Within r2SCAN on HSE06 geometries, the Mg-P pair ($\mathrm{Mg_{Si}}$–$\mathrm{P_{C}}$) in 4H-SiC (4H polytype, charge +1, spin 1, on the quasi-cubic site of C and the quasi-cubic site of Si, about Cs symmetry, nucleus: Si with 4 C at 1.85 to 1.88 Å, 1.85 Å from the atom with the most spin, mean of 2 alike, the lower in isotropic coupling's size of 2 such) (remark: the isotropic part lacks core polarization) is found to have an isotropic hyperfine interaction with the ²⁹Si nucleus of 13.7 MHz and a ²⁹Si dipolar hyperfine coupling T (A∥ = a$_{iso}$ + 2T) of -0.20 MHz.